Computed values

[HSE06] ordered In₀.₅Al₀.₅P₀.₅As₀.₅ (R3m, rhombohedral): cell volume per atom = 24.3 Å³/atom
[MACE-MPA-0 (machine-learned potential)] BaYTe2 (P4/mmm): single-crystal elastic constant C44 = 15.65 GPa, Hill-averaged Poisson ratio = 0.267, polycrystalline longitudinal sound velocity = 3.713 km/s, aggregate shear-wave velocity VS = 2.094 km/s, Debye temperature from elastic wave velocities = 209.4 K
[PBEsol] CaLaYZn (I4/mmm, tetragonal): single-crystal elastic constant C33 = 40.56 GPa, single-crystal elastic constant C44 = 24.64 GPa, Hill-averaged Poisson ratio = 0.243, polycrystalline longitudinal sound velocity = 3.615 km/s, aggregate shear-wave velocity VS = 2.107 km/s, Debye temperature from elastic wave velocities = 223.6 K
[r2SCAN] CsK2Au3Br6 (C2/m): cell volume per atom = 48.2 Å³/atom
[PBEsol] ordered Ga₀.₄Al₀.₆As (C2, monoclinic): bulk modulus B0 = 71 GPa
[r2SCAN] Ca2Rh3Li (R-3m) (remark: without LO-TO splitting): highest-frequency Γ mode without LO–TO splitting = 419 cm⁻¹
[GW (G0W0 from PBEsol)] Y₂S₂Se (Immm, orthorhombic), [010], [100] shear strain component = +6.75%: theoretical electronic band gap = 2.79 eV
[PBEsol] LaFeC (P4/nmm, tetragonal): DOS within ~0.4 eV of EF = 0.986 states/eV per atom, ω_max(Γ) of the simulation cell = 566.2 cm⁻¹
[MACE-MPA-0 (machine-learned potential)] K3Ta2BiO9 (P-3m1), +0.75% biaxial strain in the (0001) plane: frequency of the lowest Γ-point optical mode (negative values denote imaginary frequencies) = 111.8 cm⁻¹
[PBEsol] Sr₂CaPd₃Si₆ (C2/m, monoclinic): DOS within ~0.4 eV of EF = 0.307 states/eV per atom
[r2SCAN] Sc₃In₃YN₇ (R3m, rhombohedral) (remark: doubtful: two programs disagree under PBEsol): Tr(κL)/3 at 300 K = 9.020 W/(m K), lattice thermal conductivity κL along c at 300 K = 6.974 W/(m K), average lattice thermal conductivity of the isotopically pure crystal at 300 K = 9.027 W/(m K)
[GFN1-xTB (tight binding)] VTiCN (R3m, rhombohedral) (remark: without LO-TO splitting): highest-frequency Γ mode without LO–TO splitting = 564 cm⁻¹
[r2SCAN-L] CaZrBi₂ (R3̄m, rhombohedral): DOS within ~0.2 eV of EF = 0.242 states/eV per atom, mean Fermi speed = 5.162 10⁵ m/s
[PET-OMat-S (machine-learned potential)] MnPtNi₂ (I4̄m2, tetragonal): ω_max(Γ) of the simulation cell = 259.1 cm⁻¹
[r2SCAN] MgCdZnSeS₂ (C2, monoclinic): directionally averaged hole effective mass (harmonic mean) = 0.500 m_0, ω_max(Γ) of the simulation cell = 358.4 cm⁻¹, energy of mixing ΔE_mix (reference states: MgCdZnS₃ and MgCdZnSe₃, both in space group Imm2) = 1.274 meV atom⁻¹
[HSE06] Ga5N2P2Sb (R3m): theoretical electronic band gap = 0.00 eV